Calculated properties

With DFT (LDA), we obtain for layered hexagonal (held flat) Al0.75Sc0.25N with Ga on 8.33% of the cation sites (clamped to the wurtzite phase's (0001) plane at +1% biaxial strain, one quasi-random Al32Sc12Ga4N48 cell) (remark: the same calculation in HSE06 missed its lab check) a computed bandgap (counting any defect levels) of 1.65 eV.
Calculations on wurtzite AlN with Ca on 25% of the cation sites and Ge on 25% of the cation sites (stress-free, one quasi-random Al24Ca12Ge12N48 cell) with hybrid DFT (HSE06) (remark: this method missed its lab check) yield a computed bandgap (counting any defect levels) of 2.44 eV.